Calculated properties

compound & case & theory & remark & result \\
\hline
amorphous SiO2 with 4.1 OH/nm² & reaction [C5H13O2Si]* + Mo(cht)(CO)3 → [C5H13O2Si]Mo(cht)(CO)2* + CO (Mo(cht)(CO)3 = tricarbonyl(cycloheptatriene)molybdenum) at a full inhibitor layer of trimethoxy(propyl)silane (bound by Si(nPr)(OMe)3 + H* → SiC5H13O2* + CH4O; 2.8 per nm²), 1.45 nm² cell, gas at 10 Pa & transition-state theory on HSE06-D3(BJ)//r2SCAN+rVV10 & not checked against measurements; an unconfirmed saddle; one patch of a glass that a learned potential made; the slab has a lower form; with estimated vibrations & log10 of the net rate per site in s⁻¹, ignoring competing reactions (150 °C) -17.6; log10 of the net rate per site in s⁻¹, ignoring competing reactions (250 °C) -14.5; log10 of the net rate per site in s⁻¹, ignoring competing reactions (350 °C) -12.4 \\
pristine W(110) & reaction [C4H10O3Si]H* + MoCl5 → [C4H10O3Si]MoCl4* + HCl at a full inhibitor layer of butyltrihydroxysilane (bound by Si(nBu)(OH)3 → SiC4H11O3* + ½ H2; 5.4 per nm²), less one molecule per cell,, 1.48 nm² cell, gas at 10 Pa & transition-state theory on r2SCAN+rVV10 & not checked against measurements; an unconfirmed saddle; each molecule is taken to wait as the bound ion; the adsorbed precursor is ionized, so this holds only at about one per cell; the reference layer relaxed to a lower form; the separated products may be too high; with estimated vibrations & log10 of the net rate per site in s⁻¹, ignoring competing reactions (250 °C) 1.6; log10 of the net rate per site in s⁻¹, ignoring competing reactions (400 °C) 3.6; log10 of the net rate per site in s⁻¹, ignoring competing reactions (550 °C) 4.0 \\
β-Si3N4(0001) with 6.0 OH and 6.0 NH per nm² & reaction O-H* + MoO2Br2 → O-MoO2Br* + HBr, 1.50 nm² cell, gas at 10 Pa & transition-state theory on rev-vdW-DF2//r2SCAN+rVV10 & this method missed its lab check on sticking probabilities; the slab has a lower form & log10 of the net rate per site in s⁻¹, ignoring competing reactions (150 °C) -3.9; log10 of the net rate per site in s⁻¹, ignoring competing reactions (250 °C) -3.2; log10 of the net rate per site in s⁻¹, ignoring competing reactions (350 °C) -2.8; log10 of the net rate per site in s⁻¹, ignoring competing reactions (450 °C) -2.4 \\
pristine Ru(0001) & reaction Hf(MeCp)2Me(OMe) → C14H19HfO* + H* (by C-H scission; Hf(MeCp)2Me(OMe) = methoxo(methyl)bis(methylcyclopentadienyl)hafnium) at a full inhibitor layer of butanethiol (bound by BuSH → C4H9S* + ½ H2; 5.7 per nm²), 1.57 nm² cell, gas at 10 Pa & transition-state theory on rev-vdW-DF2//r2SCAN+rVV10 & not checked against measurements; a surface atom is drawn up, over an unknown barrier; from a constrained structure, not a true saddle; the final products' energy is unknown; the inhibitors move aside, over an unknown barrier; with estimated vibrations & log10 of the net rate per site in s⁻¹, ignoring competing reactions (150 °C) -78.8; log10 of the net rate per site in s⁻¹, ignoring competing reactions (250 °C) -64.6; log10 of the net rate per site in s⁻¹, ignoring competing reactions (350 °C) -54.9 \\
amorphous HfO2 with 6.7 OH/nm² & reaction [C5H7O2]* + Hf(NMe2)4 → NMe2* + [C5H7O2]Hf(NMe2)3* (Hf(NMe2)4 = tetrakis(dimethylamido)hafnium) at a full inhibitor layer of acetylacetone (enol) (bound by Hacac + OH* → C5H7O2* + H2O; 3.3 per nm²), 1.19 nm² cell, gas at 10 Pa & transition-state theory on r2SCAN+rVV10 & not checked against measurements; a product has no bond to the surface, and might desorb; from a constrained structure, not a true saddle; one patch of a glass that a learned potential made; with estimated vibrations & log10 of the net rate per site in s⁻¹, ignoring competing reactions (150 °C) -22.0; log10 of the net rate per site in s⁻¹, ignoring competing reactions (250 °C) -19.0; log10 of the net rate per site in s⁻¹, ignoring competing reactions (350 °C) -17.5 \\